{"formula": "Fe5AlSb2", "sg": "I4/mmm", "xc": "r²SCAN", "E_form [eV atom⁻¹]": 0.02}
{"formula": "PbSn7Te8", "sg": "R3m", "xc": "r2SCAN+rVV10", "theoretical band gap Eg [eV]": 0.33}
{"formula": "tetragonal Mn2Co5Si12", "sg": "I4/mmm", "xc": "r²SCAN", "K0 [GPa]": 155}
{"formula": "trigonal Y3Nb6C8", "sg": "P-31m", "xc": "r²SCAN", "maximum local magnetic moment [Bohr magnetons]": 0.11, "magnetization [T]": 0.04, "magnitude of the spin polarisation of the Fermi-level density of states [%]": 8}
{"formula": "orthorhombic PbHfS3", "sg": "Pnma", "case": "V_S center", "xc": "the study of a defect in HSE06 (on r2SCAN's structures)", "donor ionisation energy EC − ED calculated with HSE06 [eV]": 0.65, "depth of the deepest anion vacancy level from the nearest band edge (HSE06) [eV]": 0.73}
{"formula": "Ni8OSe15", "sg": "P1", "xc": "r²SCAN", "maximum local magnetic moment [Bohr magnetons]": 1.26}
{"formula": "tetragonal ordered K2Se0.5S0.5", "sg": "P4/mmm", "xc": "HSE", "theoretical minimum direct energy gap [eV]": 3.09, "theoretical band gap with SOC [eV]": 3.00, "calculated density [g/cc]": 2.05, "ΔE vs. competing phases [meV/atom]": 3}
{"formula": "triclinic SrW2O7", "sg": "P-1", "xc": "r²SCAN", "E_form [eV atom⁻¹]": -2.59}